Computed values

hybrid DFT (HSE06) run on 4H-SiC, fluorine substituting for carbon neighboring a fluorine interstitial (F_C–F_i), 4H, defect at C(k), charge state +1 with S = 1/2, symmetry close to C1 (remark: probably depends on the cell's size) finished: N↑ − N↓ summed over all C atoms = 0.21 electrons, N↑ − N↓ summed over all F atoms = 0.06 electrons, N↑ − N↓ summed over all Si atoms = 0.73 electrons